Task: estimate the r²SCAN result for the CIn4N3Ti8(10-10) surface [No. 164].
Answer: surface energy 1.60 J/m^2

Task: estimate the r2SCAN, harmonic result for Ba7ScTa16O48 [P-31m].
Answer: lowest optical phonon frequency ω_opt(Γ) in r2SCAN (< 0 if imaginary) -27 cm⁻¹, r2SCAN maximum zone-center phonon frequency without the nonanalytic correction 772 cm⁻¹, lowest wavenumber of the cell-doubling phonons calculated with r2SCAN (negative if imaginary) -32 cm⁻¹, wavenumber of the largest imaginary mode at the r²SCAN level (written as negative, 0 if absent) -32 cm⁻¹ and highest phonon frequency calculated with r2SCAN 772 cm⁻¹

Q: What does r²SCAN give for Li3O4Ta [No. 13]?
A: The D_calc is 5.92 g cm⁻³, the signed distance to the hull of all other phases (positive above) is -23 meV atom⁻¹ and the crystal binding energy relative to isolated atoms is 5.71 eV/atom.

Task: estimate the r²SCAN result for Co2GdGe2 [No. 139].
Answer: D_calc 8.88 g cm⁻³, signed distance to the hull of all other phases (positive above) 11 meV atom⁻¹, crystal binding energy relative to isolated atoms 4.77 eV/atom and total density of states (TDOS) at E_F 0.49 per eV per atom

Q: What does r²SCAN give for the MgS2Zn(112) surface [No. 115]?
A: The r2SCAN energy change on adsorption of H2 without dissociation is -0.15 eV.

Task: estimate the HSE06 result for CuGePS [Pca21].
Answer: theoretical lowest direct bandgap 1.56 eV and theoretical band gap in the presence of spin-orbit coupling 1.26 eV

Q: What does r²SCAN give for Ba24GeNb15O64 [No. 160] (remark: the magnetic order is undecided)?
A: The total magnetic moment per atom is 0.01 Bohr magnetons per atom.

Q: What does HSE06+D3 give for AsGa3N20O56 [No. 82]?
A: The formation energy per atom is -0.34 eV/atom.

Task: estimate the r²SCAN result for interstitial C in O4SiTi [No. 216].
Answer: excess volume of the cell with one added C atom over the pristine cell -14.6 Å³ and change in the cell's net magnetic moment due to a single carbon interstitial 0.00 Bohr magnetons

Task: estimate the the study of a defect (r2SCAN+rVV10, against HSE06's band edges) result for a Mn-on-In substitution in AlCu2InTe4 [No. 82].
Answer: ΔE_f of the defect at midgap under optimal growth conditions for its formation -0.22 eV

Q: What does r²SCAN give for Sc6SeTe2 [No. 12]?
A: The formation energy per atom is -1.00 eV/atom.

Task: estimate the r2SCAN+rVV10 result for MAX-phase CGeTi2.
Answer: formation energy per atom -0.92 eV/atom